r2SCAN+rVV10 run on α-cristobalite SiO2(101) surface with 4.9 single silanol groups per nm², C atom (in C4H12NO3Si; bonded to 3 H and C; one of 3 alike) of the adsorbed product of the step O-SiH2(NHtBu)* + O3 → O-SiH(NHtBu)(OOOH)* (earlier: SiH2(NHtBu)2 binds at O-H and loses NHtBu as tBuNH2), adsorbed at an areal density of 0.61/nm² (remark: the product may have lower forms) finished: internuclear distance of the carbon-hydrogen bond = 1.09 Å, C–C bond length = 1.52 Å, height above the topmost non-hydrogen atom of the adsorbate-free surface = 3.3 Å
LAK on r2SCAN geometries run on Ti-substituted GaAs (F-43m, 3.12% Ti occupancy on the Ga site, 6.9×10²⁰ cm⁻³), neutral dopant in a -42m configuration, repeated periodically, cell clamped at the dopant-free r2SCAN lattice, SO coupling ignored (remark: not checked against measurements; another form is close in energy, and other methods may prefer it) finished: centroid of the majority-spin Ti d resonance in the conduction band, measured from the valence band maximum = 1.72 eV, minimum energy of the spin-majority Ti d level in the CB, measured from the valence band maximum = 1.15 eV, top of the majority-spin Ti d level in the conduction band above the valence band edge = 2.52 eV, occupancy of the Ti d level in the conduction band, majority spin = 0.0 %, percentage of the majority-spin Ti d level in the conduction band residing on Ti = 64 %
BEEF-vdW on rev-vdW-DF2 geometries run on pristine MgO(100), ordered monolayer of the amine C18H39N (R-NH2 → RNH2*, R = octadecyl), 3.25 molecules per square nanometre, with 2 in the computational cell (remark: not checked against measurements) finished: reaction energy per molecule relative to the uncoated surface and gas-phase molecules (negative = favorable) = -1.62 eV
r2SCAN on HSE06 geometries run on monoclinic Ga2O3, Al dopant on a Ga site neighboring a Ti dopant on a Ga site, charge 0, spin 1/2, on the Ga site with 6 O at a mean 2.00 Å and the Ga site with 6 O at a mean 2.00 Å, about C1 symmetry, nucleus: Ti with 6 O at 1.96 to 2.15 Å, part of the defect and with the most spin finished: local spin population from Voronoi analysis = 0.885 electrons
r2SCAN-D4/SMD//B3LYP-D4 run on the aqueous cleavage of the Si-O bond of Si(OSiH3)3-OH (a cluster model of SiO2) by NH3, 3 further explicit waters, etchant at 1 mol/L, associative path (remark: this method missed its lab check) finished: Gibbs free energy of the reactant complex relative to the separated reactants at 25 °C = 12.8 kJ mol⁻¹, Gibbs free energy change from the isolated reactants to the second transition state (involving 2 H transfers) at 25 °C = 116.1 kJ mol⁻¹, Gibbs energy ΔG of the 2nd intermediate (addition complex) relative to the infinitely separated reactants at 25 °C = 120.4 kJ mol⁻¹, ΔG(TS3, H transfer) vs. separated reactants at 25 °C = 121.1 kJ mol⁻¹
RPBE//r2SCAN+rVV10 run on fluorinated monoclinic HfO2(001), with 7.6 bridging F per nm², after adsorbing 7.6 HF per nm², removal of one surface atom as HfF4(g), 1.05 nm² cell (remark: not checked against measurements; a rebuilt layer, which a real surface needn't reach; an upper bound; the starting surface has a lower form) finished: minimum removal energy over the sites sampled, any ligands coming from the surface = 1.35 eV
rev-vdW-DF2 run on adsorbate-free Au(111) surface, ordered monolayer of the alcohol C4H10O (R-OH → RO* + ½ H2, R = butyl) (remark: this kind of calculation missed its lab check; without the herringbone reconstruction) finished: surface coverage that minimizes the energy per molecule (out of 3.92, 4.58 and 5.49) = 4.58 molecules/nm²
r2SCAN run on tetragonal MoSi2 [#139], Os_i diffusion (remark: not checked against measurements; may not be converged with the cell's size) finished: highest saddle-point energy along the Os diffusion path relative to bulk Os = 8.62 eV
r2SCAN on HSE06 geometries run on monoclinic O2Zr, Ga dopant on a Zr site neighboring an O vacancy defect, q = -2, S = 1/2, 3-fold coordinated O site with a mean Zr–O distance of 2.09 Å, approximate C1 symmetry finished: N↑ − N↓ summed over all Ga atoms = 0.06 electrons, N↑ − N↓ summed over all O atoms = 0.29 electrons, N↑ − N↓ summed over all Zr atoms = 0.65 electrons
optB88-vdW//rev-vdW-DF2 run on reaction Mo(PhEt)2* → Mo(PhEt)* + PhEt* on Mo(110) precovered with 9.1 O per nm², 1.75 nm² cell, PhEt: ethylbenzene (remark: the same calculation in rev-vdW-DF2 missed its lab check on clean surfaces' barriers; includes a transfer of charge that depends on the cell, and is probably overstated; the path may rise further; only an estimate, as no saddle converged) finished: barrier height from the adsorbed reactant to the transition state = 1.27 eV
HSE06 run on 4H-CSi, Al dopant on a Si site neighboring a F interstitial defect, 4H polytype, charge -1, spin 1/2, on the hexagonal site of Si, about C1 symmetry, nucleus: C with 3 Si at 1.85 to 1.87 Å and 1 Al at 1.94 Å, 3.4 Å from the atom with the most spin (remark: this charge is never the stable one) finished: carbon-13 contact hyperfine coupling = 11.5 MHz, ¹³C anisotropic hyperfine parameter b (A∥ = a + 2b) = 3.78 MHz, local spin population from Voronoi analysis = 0.034 electrons, PAW-sphere s spin population of the atom = 0.002 electrons, net p-electron spin within the atom's projector augmented-wave sphere = 0.019 electrons
r2SCAN run on W_Ru substitutional defect at the Σ7 (321)[-111] symmetric tilt GB in RuAl (CsCl type), one impurity atom per 1.00 nm² (remark: not checked against measurements) finished: minimum segregation energy over all sites, relative to a substitutional site in bulk RuAl (negative if bound) = -0.56 eV
r2SCAN run on polar orthorhombic Hf0.5Zr0.5O2 (space group Pca2₁), (101) film, biaxial strain ε = +1%, one Hf16Zr16O64 quasirandom cell, lowest-lying unconstrained +P to −P path found, 32 f.u. (remark: not checked against measurements; its saddle is one of uniform reversal) finished: ferroelectric switching barrier = 54.3 meV per formula unit
r2SCAN ΔSCF on r2SCAN+rVV10 geometries run on bare (001) surface of C54-TiSi2, F atom (bonded to Si and Ti of the surface) of reacted SF4 (split into S (on Si and Ti), 3 × F (on Ti) and F (on Si and Ti)), adsorbed at an areal density of 0.64/nm² (remark: not checked against measurements; the thin slab distorts; the surface is metastable, as it has a lower form; other products may be lower) finished: ΔE_B(F 1s) + Φ(adsorbate-free surface), relative to the average over 4 F bonded to S in gaseous SF4 = -5.02 eV, initial-state part of the F 1s shift (relative to F bonded to S in gaseous SF4, a mean over 4 such atoms, after adding the adsorbate-free surface's work function) = -1.75 eV, final-state (screening) part of the F 1s shift (relative to F bonded to S in gaseous SF4, a mean over 4 such atoms, after adding the adsorbate-free surface's work function) = -3.27 eV
optB86b-vdW on r2SCAN geometries run on hexagonal Ti [#194], Pd_i diffusion (remark: not checked against measurements; a lower path may be missing; activation energies built on it missed their lab check) finished: migration barrier within the (001) plane = 0.38 eV, upper limit on the migration energy for diffusion in all three dimensions = 0.38 eV
rev-vdW-DF2 run on adsorbed SiH4 → adsorbed SiH3 + adsorbed H on Co/Si-terminated CoSi(100) bearing 0.6 iPr-dad ligands per nm², 1.56 nm² cell, iPr-dad: 1,4-diisopropyl-1,4-diazabutadiene (remark: this method missed its lab check on clean surfaces' barriers; the saddle has no imaginary mode on a rigid slab; the saddle is mainly another motion than the bond's breaking; the clean surface's value is doubtful; the clean surface's cell may differ in width) finished: E_TS(covered) − E_TS(clean), both relative to the gas phase = -0.12 eV
HSE06 ΔSCF run on Si0.5Ge0.5 grown pseudomorphically on Si(001), Si atom (bonded to 2 Si at 2.41 to 2.47 Å and 1 Ge at 2.58 Å; 1.7 Å from the defect's centre; 0.5 Å into the Si from the interface) at a Si vacancy (charge -2; 0.7 Å into the Si0.5Ge0.5 from the interface) in a stack (remark: atoms' shifts narrowly missed their lab check; one small model of the interface; the frozen core made Si's shifts 12% too large in test molecules) finished: change in the same atom's Si 2p binding energy on introducing the defect = -0.08 eV
r2SCAN on HSE06 geometries run on zinc-blende SiGe [F-43m], Tc on Si's site, an ordered alloy, charge 0, spin 1/2, about D2d symmetry, nucleus: Tc with 4 Ge at 2.42 to 2.43 Å, part of the defect and with the most spin finished: local spin population from Voronoi analysis = 1.000 electrons
r2SCAN run on amorphous In-Ga oxide (In:Ga = 2:1), O atom (bonded to 2 In and 1 Ga at 1.93 to 2.13 Å), defect-free, quenched sample 8 (remark: such values missed their lab check; a learned potential made the glass) finished: ¹⁷O quadrupolar coupling constant C_Q = 5.67 MHz, electric-field-gradient (EFG) asymmetry η = 0.34
r2SCAN run on oxygen vacancy near the HfSiO4/Si(001) interface, 0.8 Å into the amorphous HfSiO4 from interface 1, the upper (001) face of Si against HfSiO4, at a site bonded to 2 Si, Fermi level at the VBM of Si, against O2 molecules (remark: one site in one model; a nearby site is lower; a lower state of another sort isn't counted; not checked against measurements) finished: formation energy of the +1 charge state = 6.19 eV, formation energy of the 0 charge state = 5.27 eV
PBEsol ΔSCF on r2SCAN+rVV10 geometries run on bare W(110), surface W atom (bonded to H and 10 W, and to C of the adsorbate; level with the adsorbate-free surface's top heavy atom) beside the adsorbed product of the step Me* → CH2* + H* (earlier: Me is adsorbed alone), coverage 0.88 per nm² (remark: its lab check passed, but had no case like this; the product may have lower forms) finished: W 4f7/2 core-level binding energy (CLBE, Fermi-level reference, aligned to one measured peak) = 31.35 eV, W 4f7/2 binding energy shift relative to the substrate peak = -0.05 eV
LAK on r2SCAN geometries run on Ga-Zn-O in the amorphous phase (Ga:Zn at. ratio 1:2), Ga atom (neighbours O at 1.80, 1.83, 1.88 and 1.93 Å; nearest metal Zn at 2.85 Å; 6.35 Å from the defect) at an O vacancy holding one H (charge 0; as H on metal; the missing O was bonded to 1 Ga and 3 Zn; nearest metals Ga at 1.7 Å, Zn at 2.0 Å, Zn at 2.8 Å, Zn at 3.1 Å and Ga at 3.5 Å) (remark: a learned potential made the glass; the structure isn't a minimum in HSE06; it may ionize in a larger cell; this form is never the stable one in HSE06) finished: integrated s spin density within the atom's PAW sphere = 0.003 electrons, α minus β p-electron population in the atom's PAW sphere = 0.000 electrons, local d spin magnetization in the PAW sphere = 0.001 electrons
r2SCAN ΔSCF on r2SCAN+rVV10 geometries run on (0001) face of wurtzite-structure ZnO after hydroxylation, carrying 5.6 OH bridges per nm², Si atom (bonded to 4 F, and to O of the surface) of intact adsorbed SiF4, adsorbed at an areal density of 0.92/nm² (remark: its lab check passed, but had no case like this; the slab has an unscreened polarization field; the slab's own field lowers the top's lines by roughly 0.2 eV against the substrate's; a bond of the surface opens) finished: binding energy E_b of the silicon 2p3/2 level with respect to the vacuum level of the surface without adsorbates (calibrated to one measured line) = 107.26 eV
RPBE//rev-vdW-DF2 run on the reaction 5 Ni(tmeda)Cl2(g) + 13/2 [Al(N(CH3)2)3]2(g) → Ni5Al3(s) + 10 Al(N(CH3)2)2Cl(g) + 5 tmeda(g) + 19 CH3NCH2(g) + 19/2 H2(g), tmeda: tetramethylethylenediamine (remark: this method missed its lab check, putting depositions too far uphill) finished: electronic contribution to the reaction energy = 13.85 eV, reaction free energy ΔG(T = 200 °C, p_i = 1 bar for each gas) = -16.49 eV, reaction free energy ΔG(T = 300 °C, p_i = 1 bar for each gas) = -21.92 eV, reaction free energy ΔG(T = 400 °C, p_i = 1 bar for each gas) = -27.35 eV